DFT results

| Compound | Space group | Functional | Remark | Excess enthalpy over a mechanical mixture of Fm-3m CeO$_{2}$ and Fm-3m ZrO$_{2}$ [meV atom⁻¹] |
|---|---|---|---|---|
| cubic CeZr$_{3}$O$_{8}$ | Pm-3m, #221 | RPBE | doubtful: it includes the strain energy of another functional's geometry | 33.34 |
| cubic Ce$_{3}$ZrO$_{8}$ | Pm-3m, #221 | r2SCAN | doubtful: the cell and its end members may not have kept one structure | 34.06 |